Simulation summary

r2SCAN ΔSCF on r2SCAN+rVV10 geometries predicts that a surface Hf atom (bonded to 6 O, and to S of the adsorbate; 1.1 Å below the adsorbate-free surface's top heavy atom) beside intact adsorbed EtSH on hydroxylated monoclinic HfO2(001), with 7.6 bridging OH per nm² (coverage 0.95 per nm²) (remark: its lab check passed, but had no case like this; its calibration, in a metal, may not carry over; less sure for a transition metal in a compound) has a core-level Hf 4f7/2 binding energy (from the vacuum level of the adsorbate-free surface, calibrated to one measured line) of 21.34 eV.